First-principles data

formula, system, functional, remark, ¹⁷O quadrupolar coupling constant C_Q [MHz]
"InGaZnO4 (amorphous, low density, 5.53 g/cm³)", "O atom (bonded to 3 In and 1 Zn; 3.03 Å from the defect) at interstitial H (charge +1; as a hydroxyl; nearest metals Zn at 2.4 Å, Zn at 2.5 Å, Zn at 2.7 Å, In at 3.1 Å and Ga at 3.4 Å)", LAK on r2SCAN geometries, "such values missed their lab check; a learned potential made the glass; includes a lasting rearrangement of the glass; the sign means little, as η is near 1", 2.07